Computed values

- NaAgZnSiTe<sub>4</sub> (I-4): PBEsol (remark: doubtful: the cell and its end members may not have kept one structure) enthalpy of mixing ΔH<sub>mix</sub> from the I-4 end members Na<sub>2</sub>ZnSiTe<sub>4</sub> and Ag<sub>2</sub>ZnSiTe<sub>4</sub> 10.22 meV/atom